DFT results

Co₃Al₂ (R3̄m) was studied in HSE06 (remark: doubtful), where its formation energy per atom equals -0.28 eV/atom.
Within r2SCAN+SOC, BaCu₂As₂ (P4/nmm) (sheared by +1.2% between the [001] and [100] axes) is found to have a mean density of states in a window of roughly ±0.2 eV centred on E_F of 0.390 states/eV per atom, a strain energy E_s of 0.543 meV per atom and a shear stress of 0.719 GPa.